Within a mean-field microkinetic model on optB88-vdW//rev-vdW-DF2 (worse than guessing on published processes), thermal ALD of Ni on an Ni(111) substrate with sequential NiCp2, O3 and H2 exposures in that order (doses: 10 Pa for 2 s then 100 Pa for 10 s then 100 Pa for 10 s, with 5 s purges) (remark: this model missed its lab check; the model has no sink for the precursor's carbon, so any that stays limits growth; self-limited growth, with solid C favoured) is found to have a net Ni deposition per ALD cycle at 100 °C of 2.1 atoms/nm² and a net Ni deposition per ALD cycle at 200 °C of 1.0 atoms/nm².
Within a mean-field microkinetic model on r²SCAN+rVV10//rev-vdW-DF2 (worse than guessing on published processes), thermal ALD of NiSi from sequential Ni(CH2CHCH2)2, SiHCl3 and H2 pulses, in that order, on mixed Ni/Si-terminated NiSi(010) (b < a < c axis setting) (doses: 10 Pa for 2 s then 100 Pa for 10 s then 100 Pa for 10 s, with 5 s purges) (remark: this model missed its lab check; growth from the precursor alone may be false; the precursor already loosens a ligand as it lands; the model has no sink for the precursor's carbon, so any that stays limits growth; saturation is unsure, as dense layers rebuild the surface; no growth of NiSi, with solid C favoured; that may be false, as this functional puts deposition too far uphill) is found to have a net Ni deposition per ALD cycle at 200 °C of 0.044 atoms/nm² and a net Si deposition per ALD cycle at 200 °C of 0.022 atoms/nm².
Within a mean-field microkinetic model on rev-vdW-DF2 (worse than guessing on published processes), thermal ALD of Ni2Si on Ni-terminated δ-Ni2Si(100) (axes b < a < c) from Ni(CO)4, then SiH3N(CH3)2 (doses: 10 Pa for 2 s then 100 Pa for 10 s, with 5 s purges) (remark: this model missed its lab check; growth from the precursor alone may be false; the model has no sink for the precursor's carbon, so any that stays limits growth; saturation is unsure, as dense layers rebuild the surface; unlimited, CVD-like growth from an endless supply of gas, off the film's composition, with solid C favoured) is found to have a net Ni deposition per ALD cycle at 100 °C of 540 atoms/nm², a net Ni deposition per ALD cycle at 200 °C of 27000 atoms/nm² and a net Si deposition per ALD cycle at 200 °C of 54000 atoms/nm².